compound & system & method & remark & d_av(W–O_carboxyl) [Å] & mean bond length ⟨W–O_oxo⟩ [Å] & mean bond length ⟨W–OH⟩ [Å] & mean W–O(aqua) distance [Å] & number of H-bonds donated by the solute to the outer waters & number of solute–outer water hydrogen bonds with the solute as acceptor \\
\hline
[WO2(C2H3O2)(OH)2(H2O)]⁻ anion in water & octahedral, singlet, ligand bound by 1 carboxyl O; ligand, in any protonation state: acetate & B3LYP-D4/C-PCM with 12 explicit outer waters & - & 2.212 & 1.748 & 1.950 & 2.326 & 3 & 7 \\
[WO2(C2HO4)(C2H2O4)(OH)(H2O)] species in an aqueous medium & octahedral, singlet, ligand bound by 2 carboxyl O, protonated at carboxyl O ×3; ligand, in any protonation state: oxalate & B3LYP-D4/C-PCM with 12 explicit outer waters & a species may have a lower form & 2.215 & 1.740 & 1.901 & 2.201 & 4 & 4 \\